First-principles data

We ran r2SCAN on Sr2InAuN2 [No. 99] and found that its near-Fermi-level density of states (DOS, window half-width ≈ 0.4 eV) is 0.672 states/eV per atom and its formation energy referenced to the P4/nmm phases of SrInN and SrAuN is -47.56 meV atom⁻¹.

We ran PBEsol on neutral antisite yttrium on the tellurium sublattice (Y_Te) in YAsTe [No. 129] (48-atom supercell) (remark: doubtful: the cells may differ in a second way, such as a distortion that only some of them made, so their differences needn't come from the stated change) and found that its near-Fermi-level density of states (DOS, window half-width ≈ 0.4 eV) is 0.260 states/eV per atom.